DFT results

formula; system; method; remark; result
low-density amorphous InGaZnO4 (5.53 g/cm³); "O atom (bonded to 2 In, 1 Ga and 1 Zn; 3.77 Å from the defect) at interstitial H (charge +1; as a hydroxyl; nearest metals Zn at 2.5 Å, Zn at 2.5 Å, In at 2.8 Å, Zn at 3.4 Å and In at 3.5 Å)"; r2SCAN; "such values missed their lab check; a learned potential made the glass"; "¹⁷O quadrupolar coupling constant C_Q 3.15 MHz; EFG asymmetry parameter η 0.63"
interstitial O atom at the asymmetrical (3 -4 0)/(2 -11 10) boundary of a Σ75 (52.2°) bicrystal of CsCl-type NiAl; site ranked 100 of 141 from the most stable by a learned potential, 0.81 solute atoms per nm²; r2SCAN; "not checked against measurements; may depend on the cell's size"; E_seg (vs. most stable site in bulk NiAl, negative = bound) -0.34 eV
clean (0001)-oriented α-Al2O3 surface; "Cl atom (bonded to Ta, and to Al of the surface; one of 3 alike) of intact adsorbed TaCl5, coverage 0.73 per nm²"; PBEsol ΔSCF on r²SCAN+rVV10 geometries; its lab check passed, but had no case like this; E_B(Cl 2p3/2) (adsorbate-free surface E_vac = 0, calibrated to one experimental line) 204.76 eV
CuInP2S6-type monolayer of CuInP2Se6; relaxed from a polar start, dipole pointing up; LDA; the same calculation in r2SCAN+rVV10 missed its lab check; height of the mobile cation above the layer's middle 1.302 Å
hafnium-doped, cation-deficient GaN, hexagonal BN-like polymorph with planarity enforced, 18.8% dopant and 6.25% compensating vacancies on cation sites; stress-free, one quasi-random Ga36Hf9N48 cell; PBEsol; the same calculation in HSE06 missed its lab check; calculated energy gap (counting any defect levels) 1.44 eV
diamond cubic Si; (N_Si + Au_Si) complex, charge 0, spin 1, about C3v symmetry, nucleus: Si with 3 Si at 2.34 Å and 1 Au at 2.41 Å, 2.41 Å from the atom with the most spin, mean of 3 alike; DD-PBE0 on HSE06 geometries; the ground state is unsure; Voronoi spin population of the atom 0.242 electrons
methylated amorphous SiO2 (a model of SiOCH), with 2.8 Si-CH3 and 1.4 OH per nm²; reaction O-H* + benzaldehyde → O-(benzaldehyde·H)*, 1.45 nm² cell; r²SCAN+rVV10; "one patch of a glass that a learned potential made; the slab may have a lower form"; "H–O separation at the saddle point for the bond that forms 1.00 Å; C–O separation at the saddle point for the bond that forms 2.19 Å; d_TS(O–H) of the bond cleaved in the reaction 1.76 Å; lower bound on ν_imag of the transition state 258 cm⁻¹; zero-point energy difference between the transition state and the separated reactants 0.06 eV"
bare Mo(110) surface; "reaction MoO2(acac)2 → C10H13MoO6* + H* (by C-H scission; MoO2(acac)2 = bis(acetylacetonato)dioxomolybdenum) at a full inhibitor layer of bis(dimethylamino)dimethylsilane (bound by SiMe2(NMe2)2 → SiC6H17N2* + ½ H2; 2.0 per nm²), less one molecule per cell,, 1.54 nm² cell, gas at 10 Pa"; transition-state theory on optB88-vdW//r²SCAN+rVV10; "not checked against measurements; with estimated vibrations"; "Arrhenius activation energy for reaction from the adsorbed state (250 °C) 0.78 eV; base-10 logarithm of the unimolecular rate constant from the adsorbed state in s⁻¹ at 250 °C 5.6; log10 of the reverse rate constant in s⁻¹ at 250 °C 4.8; log10 of the reactive uptake coefficient at 250 °C 0.0"